Crystal, Space group, System, Functional, Remark, Result
ZrNb₃C₄, "R-3m, no. 166", "neutral Zr-site vacancy (VZr), supercell of 32 atoms", r2SCAN, -, D(E) averaged from about 0.4 eV below to about 0.4 eV above E_F 0.312 states/eV per atom
Mo₃Co₂N, "P4₁32, no. 213", -, r2SCAN, -, D(E) averaged from about 0.4 eV below to about 0.4 eV above E_F 0.819 states/eV per atom; spin polarization P close to the Fermi level -46.20 %; highest spin moment of any atom 1.651 Bohr magnetons
La₁₀In₃Sb₃, "P-62m, no. 189", "neutral interstitial Sb (Sbᵢ), supercell of 32 atoms", v2-sregTM, -, D(E) averaged from about 0.4 eV below to about 0.4 eV above E_F 1.128 states/eV per atom
Rb₂TiF₅, "Immm, no. 71", -, GAM, -, D(E) averaged from about 0.4 eV below to about 0.4 eV above E_F 0.379 states/eV per atom; spin polarization P close to the Fermi level 99.91 %; highest spin moment of any atom 0.932 Bohr magnetons
ZrTa₅Mo₆, "C2/m, no. 12", "neutral Zr-on-Mo antisite defect (ZrMo) (14-fold site), supercell of 24 atoms", PBEsol, doubtful: it relaxed to a cell whose proportions differ from the given one's by over 8%, D(E) averaged from about 0.4 eV below to about 0.4 eV above E_F 0.905 states/eV per atom
WNi₆Cu₅, "Cmmm, no. 65", -, PBEsol, "doubtful: the average over energy may be far from the value at the Fermi level itself, and can even change the other way", D(E) averaged from about 0.4 eV below to about 0.4 eV above E_F 0.648 states/eV per atom
Hf4Se7Te, P3m1, "I substituting for Se (site 4 of 7), 1 in 21", r2SCAN+D3(BJ), -, D(E) averaged from about 0.4 eV below to about 0.4 eV above E_F 0.232 states/eV per atom
Mg₄La₂PdAu, "Amm2, no. 38", -, HISS, -, D(E) averaged from about 0.4 eV below to about 0.4 eV above E_F 0.474 states/eV per atom